Computed values

Crystal & Symmetry & Case & Theory & Result \\
\hline
CsPt$_{4}$HgAs & Cmmm & - & r²SCAN & shear modulus 16 GPa; Young's modulus of elasticity 42 GPa \\
Nd$_{2}$(XeF$_{2}$)$_{5}$(AsF$_{6}$)$_{6}$ & C2/m & - & the static χ⁽²⁾, static, by perturbation theory & largest static nonlinear optical coefficient d for parallel polarisations 0.00 pm/V; static Kurtz–Perry effective NLO coefficient d$_{KP}$ 0.00 pm/V \\
Cs$_{2}$Au$_{5}$In$_{8}$ & P3m1 & spin-orbit: if heavy & the Boltzmann equation for a metal (r2SCAN, scaled by Ziman's formula, with PBEsol's spin-orbit correction) & Ziman resistivity ρ$_{e}$-ph at T = 77 K (r²SCAN plus SOC correction, if any) 7.96 micro-ohm cm \\
RbBa$_{2}$SiO$_{4}$F & I4/mcm & - & HSEsol & atomic volume 16.4 Å3/atom \\
Ba$_{3}$LaBi$_{3}$ & R3c & temperature: 900, bands: hse06, carriers: holes, doping: 19 & strained cells' levels (r2SCAN, without spin-orbit coupling) & deformation potential constant for holes 1.4 eV \\
Ta$_{4}$CoGe & P4/mcc & - & r²SCAN & atomic volume 16.1 Å3/atom \\
WMo$_{3}$Se$_{2}$S$_{6}$ & P3m1 & - & HSE06+D3 & formation energy from the elements -0.88 eV/atom \\
AgAlSi2As4 & I-4 & - & r²SCAN & density 4.58 g/cm^3; energy relative to competing phases 52 meV per atom; atomisation energy per atom 3.58 eV/atom \\
BiCdO$_{3}$ & R3 & - & HSE & theoretical lowest direct bandgap 2.37 eV \\
TlBiHfTiO$_{6}$ & R3m & - & r²SCAN & formation energy from the elements -2.51 eV/atom \\
CaP & P$\bar{6}$2m & - & r²SCAN & shear modulus 36 GPa; Young's modulus of elasticity 90 GPa \\
Ba$_{6}$O$_{5}$ & P4/mmm & - & r2SCAN+rVV10 & shear modulus 31 GPa; Young's modulus of elasticity 80 GPa \\
InTh$_{4}$S$_{3}$ & Pm$\bar{3}$m & - & r²SCAN & shear modulus 38 GPa; Young's modulus of elasticity 102 GPa \\
NaBiSe2 & R-3m & - & r²SCAN & optical permittivity ε$_{opt}$ 9.20; frequency of the lowest-lying optic mode at the zone centre 65 cm-1; highest Γ-point phonon frequency including LO–TO splitting 200 cm-1; mean infrared-active phonon frequency 69 cm-1 \\
LiMgGa(210) surface & Pnma & - & r²SCAN & specific surface energy 0.65 J/m2 \\
V2Mn3Ge3 & P63/mcm & - & r²SCAN & K$_{0}$ 120 GPa \\